DFT results

| Crystal | Space group | Functional | Remark | Result |
|---|---|---|---|---|
| CoSi (cobalt monosilicide) | R-3m, No. 166 | DFT-r2SCAN | - | single-crystal elastic constant C13 150.9 GPa; single-crystal elastic constant C33 357.7 GPa; single-crystal elastic constant C44 79.96 GPa; maximum site-projected spin moment 0.918 μB; ν_H 0.325; longitudinal sound velocity v_l (polycrystalline) 6.983 km/s |
| MoSbTi2 | P4/mmm, No. 123 | DFT-PBEsol | - | single-crystal elastic constant C13 99.70 GPa; single-crystal elastic constant C33 301.0 GPa; single-crystal elastic constant C44 70.24 GPa; ν_H 0.311; longitudinal sound velocity v_l (polycrystalline) 5.666 km/s; isotropic aggregate V_S 2.970 km/s |
| At2FLa | R3m, No. 160 | rVV10 | - | single-crystal elastic constant C13 11.52 GPa; single-crystal elastic constant C33 35.77 GPa; single-crystal elastic constant C44 7.55 GPa; ν_H 0.300 |
| Fe8Ga | I4/mmm, No. 139 | DFT-PBEsol | - | single-crystal elastic constant C13 148.5 GPa; single-crystal elastic constant C33 287.9 GPa; single-crystal elastic constant C44 142.2 GPa; maximum site-projected spin moment 2.176 μB; ν_H 0.279; longitudinal sound velocity v_l (polycrystalline) 6.065 km/s |
| Co2Cu2Al | I4/mmm | DFT (LDA) | - | single-crystal elastic constant C13 197.3 GPa; single-crystal elastic constant C33 220.5 GPa; single-crystal elastic constant C44 155.5 GPa; maximum site-projected spin moment 0.510 μB; E_MCA (positive: easy axis, negative: easy plane) -0.047 meV atom⁻¹; magnetocrystalline anisotropy constant K (K > 0 for an easy axis) -0.705 MJ/m³ |
| ordered GaP0.8Sb0.2 | I-4, No. 82 | DFT-PBEsol | - | single-crystal elastic constant C13 53.99 GPa; single-crystal elastic constant C33 121.6 GPa; single-crystal elastic constant C44 60.28 GPa; ν_H 0.242; empirical Vickers hardness estimate 7.196 GPa; longitudinal sound velocity v_l (polycrystalline) 5.525 km/s |
| Hf2O6Ti | P42/mnm, No. 136 | DFT-PBEsol | - | single-crystal elastic constant C13 153.6 GPa; single-crystal elastic constant C33 477.1 GPa; single-crystal elastic constant C44 104.4 GPa; ν_H 0.296 |
| AgC2Na | P4/mmm, No. 123 | DFT-PBEsol | - | single-crystal elastic constant C13 4.03 GPa; single-crystal elastic constant C33 406.8 GPa; single-crystal elastic constant C44 3.26 GPa; ν_H 0.291 |
| La2MgY | I-4m2, No. 119 | DFT-PBEsol | - | single-crystal elastic constant C13 24.67 GPa; single-crystal elastic constant C33 52.70 GPa; single-crystal elastic constant C44 26.40 GPa; ν_H 0.273; longitudinal sound velocity v_l (polycrystalline) 3.333 km/s; isotropic aggregate V_S 1.864 km/s |
| AlLa2O6Ru | R-3, No. 148 | DFT-PBEsol | - | single-crystal elastic constant C13 150.2 GPa; single-crystal elastic constant C33 274.5 GPa; single-crystal elastic constant C44 69.06 GPa; maximum site-projected spin moment 0.603 μB; ν_H 0.361; longitudinal sound velocity v_l (polycrystalline) 6.220 km/s |
| AgPdSr2 | P4/mmm, No. 123 | DFT-PBEsol | - | single-crystal elastic constant C13 28.40 GPa; single-crystal elastic constant C33 60.74 GPa; single-crystal elastic constant C44 19.54 GPa; ν_H 0.298; longitudinal sound velocity v_l (polycrystalline) 3.261 km/s; isotropic aggregate V_S 1.749 km/s |
| CoFeNi3 | R3m, No. 160 | DFT-r2SCAN | - | single-crystal elastic constant C13 108.3 GPa; single-crystal elastic constant C33 406.3 GPa; single-crystal elastic constant C44 68.22 GPa; maximum site-projected spin moment 2.891 μB; ν_H 0.312; longitudinal sound velocity v_l (polycrystalline) 6.064 km/s |
| Fe13Ir3 | P4/mmm | DFT-r2SCAN | - | single-crystal elastic constant C13 160.1 GPa; single-crystal elastic constant C33 303.2 GPa; single-crystal elastic constant C44 122.0 GPa; maximum site-projected spin moment 2.985 μB; ν_H 0.303; longitudinal sound velocity v_l (polycrystalline) 5.515 km/s |
| F4La2S2Sr | I4/mmm, No. 139 | DFT-PBEsol | - | single-crystal elastic constant C13 65.73 GPa; single-crystal elastic constant C33 141.2 GPa; single-crystal elastic constant C44 47.42 GPa; ν_H 0.284; longitudinal sound velocity v_l (polycrystalline) 5.406 km/s; isotropic aggregate V_S 2.970 km/s |
| AcO6ScTe | P312, No. 149 | DFT-PBEsol | - | single-crystal elastic constant C13 85.15 GPa; single-crystal elastic constant C33 151.7 GPa; single-crystal elastic constant C44 57.43 GPa; ν_H 0.320; longitudinal sound velocity v_l (polycrystalline) 5.559 km/s; isotropic aggregate V_S 2.859 km/s |
| Al4CrRu5 | P4/mmm, No. 123 | DFT-PBEsol | - | single-crystal elastic constant C13 168.1 GPa; single-crystal elastic constant C33 356.9 GPa; single-crystal elastic constant C44 140.1 GPa; maximum site-projected spin moment 1.127 μB; ν_H 0.276; longitudinal sound velocity v_l (polycrystalline) 6.816 km/s |
| O6Pt2Ru | P-31m, No. 162 | rVV10 | - | single-crystal elastic constant C13 31.81 GPa; single-crystal elastic constant C33 53.86 GPa; single-crystal elastic constant C44 17.37 GPa; maximum zone-centre phonon frequency ω_max of the modelled cell 569.7 cm^-1; maximum site-projected spin moment 1.173 μB; ν_H 0.272 |
| CrPd8 | I4/mmm, No. 139 | DFT-r2SCAN | not the ground state | single-crystal elastic constant C13 156.8 GPa; single-crystal elastic constant C33 209.1 GPa; single-crystal elastic constant C44 69.37 GPa; maximum site-projected spin moment 3.326 μB; ν_H 0.376; longitudinal sound velocity v_l (polycrystalline) 4.613 km/s |
| Al2SrTe4 | P4/nbm, No. 125 | DFT-PBEsol | - | single-crystal elastic constant C13 15.99 GPa; single-crystal elastic constant C33 73.31 GPa; single-crystal elastic constant C44 18.21 GPa; ν_H 0.247; longitudinal sound velocity v_l (polycrystalline) 3.234 km/s; isotropic aggregate V_S 1.875 km/s |
| AsCaLaSe | R3m, No. 160 | DFT-PBEsol | - | single-crystal elastic constant C13 38.38 GPa; single-crystal elastic constant C33 85.91 GPa; single-crystal elastic constant C44 41.90 GPa; ν_H 0.245; longitudinal sound velocity v_l (polycrystalline) 4.526 km/s; isotropic aggregate V_S 2.631 km/s |
| Fe4Ni5 | I4/mmm, No. 139 | DFT-PBEsol | - | single-crystal elastic constant C13 185.8 GPa; single-crystal elastic constant C33 260.7 GPa; single-crystal elastic constant C44 112.1 GPa; maximum site-projected spin moment 2.643 μB; ν_H 0.341; longitudinal sound velocity v_l (polycrystalline) 5.936 km/s |
| BeHg3S4 | I-42m, No. 121 | DFT-PBEsol | - | single-crystal elastic constant C13 58.87 GPa; single-crystal elastic constant C33 85.64 GPa; single-crystal elastic constant C44 31.02 GPa; ν_H 0.348; longitudinal sound velocity v_l (polycrystalline) 3.757 km/s; isotropic aggregate V_S 1.812 km/s |
| O6RaSb2 | P-31m, No. 162 | DFT-PBEsol | - | single-crystal elastic constant C13 48.66 GPa; single-crystal elastic constant C33 104.8 GPa; single-crystal elastic constant C44 33.44 GPa; ν_H 0.307; longitudinal sound velocity v_l (polycrystalline) 4.745 km/s; isotropic aggregate V_S 2.503 km/s |
| Pd3Zr | I4/mmm, No. 139 | SOGGA | - | single-crystal elastic constant C13 161.3 GPa; single-crystal elastic constant C33 280.4 GPa; single-crystal elastic constant C44 109.1 GPa; ν_H 0.316; longitudinal sound velocity v_l (polycrystalline) 5.313 km/s; isotropic aggregate V_S 2.757 km/s |
| GaNiO3 | R-3, No. 148 | DFT-PBEsol | - | single-crystal elastic constant C13 152.7 GPa; single-crystal elastic constant C33 313.1 GPa; single-crystal elastic constant C44 50.56 GPa; maximum site-projected spin moment 0.774 μB; ν_H 0.386; longitudinal sound velocity v_l (polycrystalline) 6.859 km/s |
| C2MoSi | R3m, No. 160 | DFT-PBEsol | - | single-crystal elastic constant C13 121.7 GPa; single-crystal elastic constant C33 431.9 GPa; single-crystal elastic constant C44 72.43 GPa; ν_H 0.311; longitudinal sound velocity v_l (polycrystalline) 8.114 km/s; isotropic aggregate V_S 4.249 km/s |
| Ag2ScZn | P4mm, No. 99 | DFT-PBEsol | - | single-crystal elastic constant C13 89.77 GPa; single-crystal elastic constant C33 120.5 GPa; single-crystal elastic constant C44 55.86 GPa; ν_H 0.358 |
| ILaTl | P-3m1, No. 164 | DFT (LDA) | - | single-crystal elastic constant C13 15.19 GPa; single-crystal elastic constant C33 27.07 GPa; single-crystal elastic constant C44 11.15 GPa; ν_H 0.275 |
| AgCu2Ni | R-3m, No. 166 | DFT-r2SCAN | - | single-crystal elastic constant C13 98.59 GPa; single-crystal elastic constant C33 249.4 GPa; single-crystal elastic constant C44 42.62 GPa; ν_H 0.346; longitudinal sound velocity v_l (polycrystalline) 4.825 km/s; isotropic aggregate V_S 2.342 km/s |
| BiLiO6Zr2 | R3, No. 146 | DFT-PBEsol | - | single-crystal elastic constant C13 51.25 GPa; single-crystal elastic constant C33 155.8 GPa; single-crystal elastic constant C44 36.40 GPa; ν_H 0.308 |
| Al4NP3 | R3m | DFT-r2SCAN | - | single-crystal elastic constant C13 55.82 GPa; single-crystal elastic constant C33 228.0 GPa; single-crystal elastic constant C44 46.76 GPa; ν_H 0.296; empirical Vickers hardness estimate 7.268 GPa; longitudinal sound velocity v_l (polycrystalline) 8.152 km/s |
| Ti2Ta | P6/mmm | DFT-PBEsol | - | single-crystal elastic constant C13 89.52 GPa; single-crystal elastic constant C33 297.4 GPa; single-crystal elastic constant C44 33.15 GPa; ν_H 0.373; longitudinal sound velocity v_l (polycrystalline) 4.745 km/s; isotropic aggregate V_S 2.134 km/s |